{"formula": "cubic diamond (carbon)", "case": "Fe interstitial defect, growth conditions chosen to minimise the dopant's formation energy, Fe chemical potential 0 eV referenced to the element", "xc": "r2SCAN with HSE06 band edges", "remark": "a lower state may be missing; not checked against measurements", "defect formation energy of the +1 charge state for EF at the valence band edge [eV]": 13.36, "defect formation energy of the 0 charge state for EF at the valence band edge [eV]": 15.06, "defect formation energy of the -1 charge state for EF at the valence band edge [eV]": 18.57, "defect formation energy of the -2 charge state for EF at the valence band edge [eV]": 23.40, "energy of defect formation with the Fermi level at the gap centre [eV]": 15.06}
{"formula": "pristine Ru(0001)", "case": "reaction C6H6N* + NH3 → aniline + NH2* at a full inhibitor layer of aniline (bound by aniline → C6H6N* + ½ H2; 1.9 per nm²), surface cell area 1.57 nm², p = 10 Pa", "xc": "transition-state theory on r2SCAN+rVV10", "remark": "this method missed its lab check on layers' densities and losses", "Arrhenius activation energy for reaction from the adsorbed state (250 °C) [eV]": 0.20, "log10(A / s⁻¹) for the reaction from the adsorbed state at 250 °C": 12.8, "base-10 logarithm of the unimolecular rate constant from the adsorbed state in s⁻¹ at 250 °C": 10.8, "log10(k_rev/s⁻¹) at 250 °C": 13.0, "Arrhenius activation energy of the gaseous product's desorption step, 250 °C [eV]": 2.82, "log10 of the prefactor of desorption of the gaseous product in s⁻¹ at 250 °C": 19.5}